Simulation summary

r2SCAN+rVV10 run on one Br atom on unsupported defective graphene (single C vacancy) (remark: barely checked against measurements) finished: energy of the deepest site relative to adsorption on the pristine sheet = -1.63 eV